Computed values

a Ru vacancy in a stack of amorphous SiO2 between Ru(0001) electrodes with 1.1 more O per nm², in the electrode's outer plane at interface 1, at a site bonded to 1 O + 9 Ru, 10.5×10¹³ per cm² by r2SCAN (remark: one site in one model) → shortest O-Ru distance across the vacancy 2.07 Å